{"formula": "elementary step CH₃C(CH)OH* + * → CH₂C(CH)OH* + H* on Ru(101̄1)", "xc": "r²SCAN+rVV10//rev-vdW-DF2", "remark": "the same calculation in rev-vdW-DF2 missed its lab check", "energy barrier for the surface reaction from the adsorbed initial state [eV]": 0.63}
{"formula": "the reaction MoO2(CH3)Br* → MoO2Br* + CH3* on Mo(321)", "xc": "RPBE//rev-vdW-DF2", "remark": "further bonds break past the saddle", "energy barrier for the surface reaction from the adsorbed initial state [eV]": 0.36}